Simulation summary

According to PET-OMat-S (machine-learned potential), Cd8S3SeTe4 (space group P3m1) has a formation enthalpy of -0.5 eV per atom.